crystal	space group	case	method	result
LaMg3As3 (lanthanum magnesium arsenide)	P63/mmc, no. 194	-	r2SCAN+rVV10 shifted to the HSE06 gap	refractive index at 589 nm (E ⊥ c) 3.67; refractive index at 589 nm for light polarized along c 3.88
Tl3Tb2HoTe6 (thallium terbium holmium telluride)	C2/m, no. 12	-	r2SCAN+rVV10	electron DOS effective mass 2.9 m_e; effective density of states in the conduction band at 300 K 1.3e+20 per cm³; energy separation to the next conduction band 0.19 eV; hole effective mass 0.22 m_e; hole DOS mass mdh 0.22 m_e; NV (300 K) 2.5e+18 per cm³
MnICl	P21/c	-	r2SCAN+U+rVV10 shifted to the HSE06 gap	refractive index at 589 nm nearly normal to the bc plane 2.02; refractive index nb at 589 nm 2.05; refractive index n for 589 nm light polarised at 7° to the c axis 2.07
NaLiMnO3	C2/m	-	r2SCAN+U	electron DOS effective mass 1.9 m_e; effective density of states in the conduction band at 300 K 6.5e+19 per cm³; splitting between the lowest CB and the next like-spin CB 0.24 eV; energy offset to the CBM of the other spin channel 0.85 eV; hole effective mass 5.7 m_e; hole DOS mass mdh 5.7 m_e
Mg-Zr-Pd-Ga compound MgZrPd2Ga2	P-3m1, no. 164	-	r2SCAN	principal component of the electric field gradient at the magnesium site -1.10 ×10²¹ V/m²; asymmetry parameter of the electric field gradient at Mg 0.00; Mg quadrupolar coupling constant CQ (absolute value) 5.31 MHz; highest NQR transition frequency for Mg 1.59 MHz; principal component of the electric field gradient at the zirconium site -3.42 ×10²¹ V/m²; asymmetry parameter of the electric field gradient at Zr 0.00
Na2PaSe3 (sodium protactinium selenide)	C2/m, no. 12	-	r2SCAN+rVV10	formation energy from the elements -1.6 eV atom⁻¹
Ca4SbTe2I	I4/mmm, no. 139	-	r2SCAN+rVV10 shifted to the HSE06 gap	long-wavelength index of refraction 2.53; optical dielectric constant 6.41; refractive index at 589 nm 2.91; double refraction at long wavelengths 0.011; birefringence at a wavelength of 589 nm 0.069; threshold energy for direct absorption of 1 per micrometer 1.98 eV
KCoI3 (potassium cobalt iodide)	P63/mmc, no. 194	-	r2SCAN+U+rVV10	distance to the convex hull 71 meV per atom; crystal density 4.42 g/cm³; heat of formation with spin-orbit effects included -0.761 eV atom⁻¹
La-Sc-Pd compound LaSc2Pd3	P4/mmm, no. 123	-	r2SCAN	maximum ρλ over the transport axes 16.5 ×10⁻¹⁶ Ω m²
C2H7N4O5PZn	P21/c	-	r2SCAN+rVV10 shifted to the HSE06 gap	refractive index n for 589 nm light polarised at 40° to the c axis 1.63; refractive index nb at 589 nm 1.67; principal refractive index at 589 nm (33° from a) 1.75
ScIr2Si (scandium iridium silicide)	Cmcm, no. 63	193Ir Mössbauer resonance	r2SCAN	Ir Mössbauer isomer shift with respect to iridium metal 0.38 mm/s
Cs2Bi2Ga2O7 (cesium bismuth gallium oxide)	P-3m1, no. 164	-	r2SCAN	electron DOS effective mass 1.4 m_e; effective density of states in the conduction band at 300 K 4.2e+19 per cm³; energy separation to the next conduction band 0.88 eV; hole effective mass 35 m_e; hole DOS mass mdh 36 m_e; NV (300 K) 5.3e+21 per cm³
Sr-Mg-Al compound SrMg8Al4	I4/mmm, no. 139	-	r2SCAN	maximum ρλ over the transport axes 20.4 ×10⁻¹⁶ Ω m²
SrCaCuF6 (strontium calcium copper fluoride)	C2/c, no. 15	-	r2SCAN+U	principal component of the electric field gradient at the strontium site 3.16 ×10²¹ V/m²; asymmetry parameter of the electric field gradient at Sr 0.63; Sr quadrupolar coupling constant CQ (absolute value) 23.3 MHz; highest NQR transition frequency for Sr 3.76 MHz; principal component of the electric field gradient at the calcium site 2.48 ×10²¹ V/m²; asymmetry parameter of the electric field gradient at Ca 0.35
Heusler SnNi2Sc	Fm-3m, no. 225	-	r2SCAN	bulk elastic modulus 142 GPa
CsMgAsS3	P21/m	-	r2SCAN+rVV10	b-axis electron effective mass 0.17 m_e; effective electron mass in the a direction 5.6 m_e
Ag2BaSiTeS3	P1, no. 1	-	r2SCAN+rVV10 shifted to the HSE06 gap	n(589 nm) at 32° from the b axis 2.58; principal refractive index at 589 nm (18° from a) 2.75; refractive index n for 589 nm light polarised at 53° to the c axis 2.81
La2CuRuO6	P-1	99Ru Mössbauer spectrum	r2SCAN	Ru Mössbauer isomer shift with respect to ruthenium metal -0.22 mm/s; nuclear quadrupole coupling constant of ruthenium 0.92 mm/s; principal component of the electric field gradient at the ruthenium site 11.8 ×10²¹ V/m²; asymmetry parameter of the electric field gradient at Ru 0.23
CdPuO8Te2	C2/m, no. 12	-	r2SCAN+rVV10	effective mass of holes within the layers 6.6 m_e; hole DOS mass mdh 6.4 m_e; NV (300 K) 4.1e+20 per cm³; energy separation to the next valence band of the same spin 0.00 eV; ΔE to VB top of opposite spin 0.02 eV
Sr-La-Pt-Ga compound Sr2LaPt4Ga3	P-4m2, no. 115	-	r2SCAN	imaginary dielectric function ε2 (interband only) at 0.5 eV 61; imaginary dielectric function ε2 (interband only) at 0.75 eV 42; imaginary dielectric function ε2 (interband only) at 1 eV 25; imaginary dielectric function ε2 (interband only) at 1.25 eV 23; imaginary dielectric function ε2 (interband only) at 1.5 eV 23; imaginary dielectric function ε2 (interband only) at 2 eV 13
ScMg2Au	Cmcm	-	r2SCAN	density of states at the Fermi energy including spin-orbit interaction 0.62 per eV per atom
AcIrBeN	P4/nmm	-	r2SCAN	NN Be–N separation 1.63 angstrom; NN Ir–Be separation 2.37 angstrom; NN Ac–N separation 2.62 angstrom
Fr2Mg3S4 (francium magnesium sulfide)	Ibam, no. 72	-	r2SCAN+rVV10	avg. Bader vol. (Fr) 40.2 Å^3; avg. Bader vol. (Mg) 6.3 Å^3; avg. Bader vol. (S) 39.0 Å^3
Al2ZnGeN4	I-42m, no. 121	-	HSE06	calculated min. direct gap 4.23 eV; bandgap calculated with spin–orbit coupling (SOC) 4.23 eV
Ca2AlTiSi2O9F	P-1	-	r2SCAN shifted to the HSE06 gap	threshold energy for direct absorption of 1 per micrometer 4.90 eV; calculated optical absorption onset relative to Eg 0.03 eV; threshold energy for direct absorption of 10 per micrometer 5.11 eV; direct-transition absorption coefficient α(589 nm) 0.00 per μm; maximum theoretical PV efficiency for a 0.5-micrometer-thick absorber (direct absorption only) 0.0 %
Cs-Mg-Cd-Bi compound Cs2MgCdBi2	P-4m2, no. 115	-	HSE06	calculated E_gap 0.4 eV
BiAuSe2 (bismuth gold selenide)	R-3m, no. 166	-	r2SCAN+rVV10	calculated minimum direct band gap with spin-orbit coupling 0.83 eV
TcTl2Br4Cl2	C2/m, no. 12	-	r2SCAN+rVV10	Tc-projected spin moment magnitude from a calculation with spin-orbit coupling 2.02 μ_B
Mg-Ga compound MgGa2	Pbam, no. 55	-	r2SCAN	Ga 4s projected DOS at the Fermi level (states/eV per Ga atom) 0.072; Ga 4p projected DOS at the Fermi level (states/eV per Ga atom) 0.26
CdRb2P2O6	R-3m, no. 166	-	r2SCAN+SOC	magnitude of the valence-band spin splitting 0.00 meV; VB spin-splitting coefficient α 0.00 eV Å; spin splitting of the conduction band 0.00 meV; linear spin-splitting coefficient of the conduction band 0.00 eV Å
CoTaWO6 (cobalt tantalum tungsten oxide)	P42nm, no. 102	-	r2SCAN+U	principal component of the electric field gradient at the cobalt site -9.00 ×10²¹ V/m²; asymmetry parameter of the electric field gradient at Co 0.28; Co quadrupolar coupling constant CQ (absolute value) 91.4 MHz; highest NQR transition frequency for Co 19.4 MHz; principal component of the electric field gradient at the tantalum site 20.3 ×10²¹ V/m²; asymmetry parameter of the electric field gradient at Ta 0.98
Sr-Ca-Mg compound Sr2Ca3Mg3	Immm, no. 71	-	r2SCAN	volume 37 A^3/atom